Calculated properties

Task: estimate the r2SCAN+SOC result for MgScZnIn (space group F-43m, cubic).
Answer: near-Fermi-level density of states (DOS, window half-width ≈ 0.2 eV) 0.342 states/eV per atom and mean carrier speed at the Fermi energy 5.622 10⁵ m/s

Task: estimate the DFT (r2SCAN) result for La₄YSe₅ (space group I4/m, tetragonal).
Answer: near-Fermi-level density of states (DOS, window half-width ≈ 0.2 eV) 0.550 states/eV per atom